First-principles data

Cd3S2Se (space group P3m1), As substituting for Se (site 2 of 2), 25% As by TASK (remark: doubtful: the moment doesn't fit the electron count, so bands are partly filled on this k-mesh) => calculated width of the largest electronic gap close to E_F 0.625 eV, calculated E_gap (HOMO-LUMO) 0.000 eV
LaYAl2O6 (space group #123) by DFT (PBEsol) => atomic volume 10.4 Å³/atom